Pb2SeTe in Pmn21 by hybrid DFT (HSE06) => ΔHf -0.52 eV/atom
(11-20)-oriented trigonal MgScIr2Ga2 surface in P-3m1, 6.5 Å thin film by hybrid DFT (HSE06) => calculated band gap 0.00 eV